LaO₃ (Cmcm, orthorhombic); r2SCAN meta-GGA; ΔEf -2.30 eV per atom
Ag₂Ba₃S₄ (C2/m, monoclinic); r2SCAN meta-GGA; net magnetization 0.00 Bohr magnetons per atom
VBi₁₅Ba₂₄O₆₄ (R3m, rhombohedral); r2SCAN meta-GGA; ΔEf -1.99 eV per atom
Sb₈S₃ (R3̄m, rhombohedral); r2SCAN+rVV10; surface energy for the energetically favored orientation and termination 0.25 J/m2; work function of the most stable termination of the lowest-energy surface 4.24 eV
CoSb3C8N8H20F24 (P1); r2SCAN+rVV10; elastic shear modulus 9 GPa; elastic modulus 24 GPa
ZnAlGeAs3 (Cm); HSE06 hybrid DFT; calculated direct gap Eg^dir 0.99 eV; calculated E_gap with SO coupling 0.71 eV
CuZr₂Sb₃ (P4̄m2, tetragonal); r2SCAN meta-GGA; D_calc 7.62 g/cm^3; energy relative to competing phases 65 meV atom⁻¹; cohesive energy 4.33 eV per atom; density of states at the Fermi level 0.44 per eV per atom
Fe₁₇Dy₂C₃ (R3̄m, rhombohedral); r2SCAN meta-GGA; D_calc 7.95 g/cm^3; energy relative to competing phases 46 meV atom⁻¹; density of states at the Fermi level 0.51 per eV per atom